When an ordered monolayer of the carboxylic acid C9H18O2 (R-COOH → RCOO* + ½ H2, R = octyl) on bare ZrN(100) (3.18 molecules per nm², 1 per cell) is calculated with BEEF-vdW on rev-vdW-DF2 geometries (remark: not checked against measurements), the energy of reaction per attached molecule starting from the unfunctionalised substrate and the gas (negative if downhill) is -3.33 eV and the substrate workfunction (WF) before SAM deposition is 2.70 eV. When C2H5 adsorbed on Rh(111) precovered with 9.9 CO per nm² (1.01 nm² cell) is calculated with optB88-vdW//rev-vdW-DF2 (remark: the same calculation in rev-vdW-DF2 missed its lab check on clean surfaces), the formation energy relative to CH<sub>4</sub>(g) and H<sub>2</sub>(g) is 1.47 eV and the shift in adsorption energy vs. the clean surface (positive if weaker) is 0.56 eV. When a palladium dopant on a gallium site (Pd<sub>Ga</sub>) in monoclinic Ga<sub>2</sub>O<sub>3</sub> (6-coordinate Ga site, mean Ga–O bond length 2.00 Å, spin-only moments 1 μB (charge 0) and 2 μB (charge -1)) is calculated with HISS (remark: this method missed its lab check), the acceptor ionization energy (0/-1) is 3.52 eV and the (0/-1) CTL below the CBM is 1.87 eV. We ran r2SCAN+rVV10 on the reaction AlCl3(g) + NH2* → NH(AlCl2)* + HCl(g) (exchange with a surface group; the two bonds swap partners) at a surface Al atom on otherwise clean AlN(10-10) (a neighbouring N bears H, 1.23 nm² cell) (remark: its k-points omit Γ, so the gap may be too wide) and found that its vacuum-aligned highest occupied eigenvalue of the initial slab is -5.49 eV, its pre-reaction slab LUMO (vs. vacuum) is -2.35 eV, its position of the slab's highest filled level on the vacuum scale following the reaction and release of any volatile product is -5.88 eV and its lowest unoccupied orbital energy of the slab on the vacuum scale after the step, once any gaseous product has left is -2.60 eV.